Simulation summary

C10H12F4I2N2O2 (space group P21/c); r2SCAN+rVV10; number of electrons in occupied 2p states per C atom: 2.6; normalized first moment of the occupied C 2p projected density of states about the VBM: -5.65 eV; number of electrons in occupied 1s states per H atom: 0.6; normalized first moment of the occupied H 1s projected density of states about the VBM: -5.15 eV; number of electrons in occupied 2p states per O atom: 4.5; normalized first moment of the occupied O 2p projected density of states about the VBM: -2.81 eV
CaAg3Cl6 (space group P-1, No. 2); r2SCAN+rVV10; calculated direct band gap: 0.23 eV